The Vac_C[0] defect in RuC2 (Pmmn) (24-site supercell) was studied in r2SCAN, where its D(E) averaged from about 0.4 eV below to about 0.4 eV above EF equals 0.464 states/eV per atom.
the (0001) hcp yttrium surface (P63/mmc) (t_film = 8.4 Å) was studied in LDA, where its surface energy per unit area equals 1.19 J/m2.